formula & space group & case & method & remark & isotropic HFCC of ⁸⁹Y [MHz] & axial component b of the ⁸⁹Y hyperfine tensor (where A∥ = a + 2b) [MHz] \\
\hline
monoclinic hafnia & - & complex formed by Al incorporated on the Hf sublattice and Y incorporated on the Hf sublattice (Al$_{\mathrm{Hf}}$–Y$_{\mathrm{Hf}}$), charge -1, spin 1/2, about C1 symmetry, nucleus: Y with 7 O at 2.14 to 2.53 Å, part of the defect, 2.53 Å from the atom with the most spin & HSE & this charge is never the stable one; the isotropic part lacks core polarization & -9.72 & -2.10 \\
cubic yttria & Ia$\bar{3}$, #206 & Sn incorporated on the Y sublattice (Sn$_{\mathrm{Y}}$), charge 0, spin 1/2, on the Y site with 6 O at a mean 2.28 Å, about S6 symmetry, nucleus: Y with 6 O at 2.25 to 2.33 Å, 4.0 Å from the atom with the most spin, mean of 6 alike & DD-PBE0 on HSE06 geometries & this charge is never the stable one; the isotropic part lacks core polarization & -3.36 & -0.28 \\
zirconium orthosilicate & I4$_{1}$/amd, #141 & complex formed by P incorporated on the Si sublattice and Y incorporated on the Zr sublattice (P$_{\mathrm{Si}}$–Y$_{\mathrm{Zr}}$), charge +1, spin 1/2, about Cs symmetry, nucleus: Y with 8 O at 2.20 to 2.50 Å, part of the defect, 2.5 Å from the atom with the most spin & PBEsol on HSE06 geometries & the isotropic part lacks core polarization & 1.81 & 0.03 \\
hexagonal lanthana & - & Y incorporated on the La sublattice (Y$_{\mathrm{La}}$), charge -1, spin 1/2, about Cs symmetry, nucleus: Y with 7 O at 2.22 to 2.95 Å, part of the defect, 5.22 Å from the atom with the most spin & PBEsol on HSE06 geometries & hardly checked against measurements for such a metal; the defect's images may have set the spin's place; the isotropic part lacks core polarization & 0.26 & -0.84 \\
monoclinic zirconium dioxide & P2$_{1}$/c, #14 & complex formed by Ta incorporated on the Zr sublattice and Y incorporated on the Zr sublattice (Ta$_{\mathrm{Zr}}$–Y$_{\mathrm{Zr}}$), charge +1, spin 1/2, about C1 symmetry, nucleus: Y with 7 O at 2.18 to 2.36 Å, part of the defect, 2.36 Å from the atom with the most spin & r2SCAN on HSE06 geometries & the isotropic part lacks core polarization & 3.39 & 0.13 \\
aluminum nitride & - & complex formed by Mg incorporated on the Al sublattice and Y incorporated on the Al sublattice (Mg$_{\mathrm{Al}}$–Y$_{\mathrm{Al}}$), charge +1, spin 1, about C1 symmetry, nucleus: Y with 5 N at 2.14 to 2.83 Å, part of the defect, 2.19 Å from the atom with the most spin & PBEsol on HSE06 geometries & the isotropic part lacks core polarization & 1.91 & -6.30 \\
anatase TiO2 & I41/amd & Y on Ti's site next to Y on Ti's site, charge -1, spin 1/2, about C1 symmetry, nucleus: Y with 6 O at 2.10 to 2.28 Å, part of the defect, 4.64 Å from the atom with the most spin & DD-PBE0 on HSE06 geometries & the isotropic part lacks core polarization & 0.26 & -0.02 \\
tetragonal rutile stannic oxide & - & Y incorporated on the Sn sublattice (Y$_{\mathrm{Sn}}$), charge 0, spin 1/2, about Cs symmetry, nucleus: Y with 6 O at 2.13 to 2.38 Å, part of the defect, 2.38 Å from the atom with the most spin & HSE & the isotropic part lacks core polarization & 4.32 & 0.20 \\